Cd3LaZr2 (P4/mmm, no. 123) by r²SCAN -> ΔEf -0.17 eV per atom
ScAg5 (C2/m), -1% biaxial strain in the (010) plane by SG4 -> DOS within ~0.2 eV of EF 0.473 states/eV per atom
1T-CrTe2 by r2SCAN+rVV10 -> DOS within ~0.2 eV of EF 0.435 states/eV per atom, Fermi velocity averaged over the Fermi surface 6.200 10⁵ m/s, spin polarisation near the Fermi level 28.82 %, maximum local spin moment 3.105 Bohr magnetons
TiNbMo2O6 (R3), at 5 GPa by GGA-PBEsol -> magnetization M 0.03 μ_B/atom
CrPt4NiP (P4/mmm) by HSE (remark: doubtful) -> V/N 14.6 A^3/atom
Hf2Fe2In (P4/mbm, no. 127) by MACE-MPA-0 (machine-learned potential) -> ΔEf -0.19 eV per atom
Fe3Ni (Immm, no. 71), at 2 GPa by SOGGA -> theoretical Eg 0.00 eV
Cu4ZnAl (C2/m, no. 12) by PET-OMAD-S (machine-learned potential) -> K0 131 GPa
Hf3Ir5 (Pbam) by vdW-DF-cx (remark: doubtful: it includes the strain energy of another functional's geometry) -> ΔEf -0.89 eV per atom
BaSrScNbO6 (R3, no. 146) by r²SCAN (remark: doubtful: two programs disagree under PBEsol) -> hole effective mass (harmonic mean over directions) 2.539 m_0
MoCo4Pt (F-43m, no. 216), +3% biaxial strain in the (001) plane by r²SCAN (remark: doubtful) -> magnetization M 1.07 μ_B/atom
NbW2S5Te (Cm, no. 8) by r2SCAN+D3(BJ) -> lattice parameter along the a axis 12.73 Å, length of lattice vector b 3.296 Å, c 9.969 Å, mass per unit volume 7.006 g cm⁻³, mean distance to the closest neighbouring atom 2.444 Å, interaxial angle β in the conventional cell 122.0 °